Simulation summary

C<sub>12</sub>H<sub>12</sub>BrNO<sub>5</sub> (space group P2<sub>1</sub>) / r²SCAN+rVV10 / E<sub>hull</sub> 368 meV/atom / cohesion energy 4.78 eV atom⁻¹ / ρ 1.77 g cm⁻³
Fe7Co (space group Pmmm) / r2SCAN / perceptual lightness L* 77 / CIELAB a* (+ red, − green) 1 / b* (CIELAB color) 2 / chroma C* 2
TlCaCeBr<sub>6</sub> (space group P-31c) / r²SCAN+U / electric field gradient (EFG) V<sub>zz</sub> at bromine nuclei -8.02 ×10²¹ V/m² / η<sub>Q</sub>(Br) 0.38 / Br NQCC (absolute value) 59.9 MHz / max. NQR freq. (Br) 30.7 MHz
LiUBr<sub>5</sub> (space group C2/c) / r²SCAN+U / U atomic magnetic moment μ(U) 1.96 Bohr magnetons
FeCrSe<sub>4</sub> (space group C2/m) / r²SCAN+rVV10 (remark: metallic, and in good metals electrons carry most of the heat) / Pugh ratio (K/G) 2.34 / v<sub>l</sub> 3.23 km/s / transverse acoustic velocity 1.69 km/s / average sound velocity 1.89 km/s / Debye temp. 207 K / κ<sub>min</sub> 0.50 W/m-K
AsSeCl (space group P3m1) / r²SCAN+rVV10 / ΔE(VB1–VB2) 1.38 eV
Pd<sub>6</sub>PtZn (space group P4/mmm) / r2SCAN / plasma energy 4.98 eV / Fermi velocity v<sub>F</sub> (rms) 3.21 ×10⁵ m/s / electrical resistivity times electron MFP 8.09 ×10⁻¹⁶ Ω m² / smallest intraband plasma frequency 4.95 eV / Drude plasma energy (maximum over directions) 4.99 eV / product of bulk resistivity and mean free path (ρ<sub>0λ</sub>) along the optimal axis 7.97 ×10⁻¹⁶ Ω m²
InSnS<sub>3</sub> (space group P-31m) / r²SCAN+rVV10 / DOS effective mass m<sub>d</sub>* of the conduction band 0.19 mₑ / effective DOS N<sub>c</sub> (T = 300 K) 2.1e+18 cm⁻³ / energy of the next conduction band above the lowest one 1.20 eV / m<sub>h</sub>* 1.5 mₑ / hole DOS effective mass 6.6 mₑ / effective valence band density of states (300 K) 4.3e+20 cm⁻³
YIr<sub>2</sub>Ge<sub>4</sub> (space group Pnma), Mössbauer signal from 193Ir nuclei / r2SCAN / average Mössbauer isomer shift (IS) referenced to iridium metal 0.14 mm/s
TaIrAl2 (space group P4/mmm) / r2SCAN / average volume of tantalum atoms by Bader partitioning 20.1 Å3 / average volume of iridium atoms by Bader partitioning 24.7 Å3 / average volume of aluminum atoms by Bader partitioning 7.5 Å3
YNbCo<sub>4</sub>B<sub>4</sub> (space group P4/mmm) / r2SCAN / V/N 10.6 A^3/atom
KAg<sub>3</sub>HfS<sub>4</sub> (space group P-43m) / r²SCAN+rVV10 / average volume of potassium atoms by Bader partitioning 23.2 Å3 / average volume of silver atoms by Bader partitioning 24.9 Å3 / average volume of hafnium atoms by Bader partitioning 13.6 Å3 / average volume of sulfur atoms by Bader partitioning 31.8 Å3
BaTe<sub>3</sub>O<sub>7</sub> (space group P2<sub>1</sub>/c) / r²SCAN with spin–orbit coupling / energy separation of the spin-split valence bands 0.00 meV / linear-in-k valence-band spin-splitting parameter 0.00 eV Å / spin splitting of the conduction band 0.00 meV / conduction-band spin-splitting constant α 0.00 eV Å
Cs<sub>3</sub>NaU<sub>2</sub>Te<sub>6</sub> (space group C2/m) / r²SCAN+rVV10 / calculated energy band gap 0.00 eV
sodium trifluoroberyllate (space group C2/c) / HSE06 / calculated E<sub>g</sub>^dir 9.55 eV / calculated energy gap including spin-orbit interaction 9.54 eV
La2Pt4AgZn3 (space group P-4m2) / r2SCAN / distance between the nearest platinum and zinc atoms 2.49 Å / distance between the nearest platinum and silver atoms 2.71 Å / distance between the nearest lanthanum and platinum atoms 3.15 Å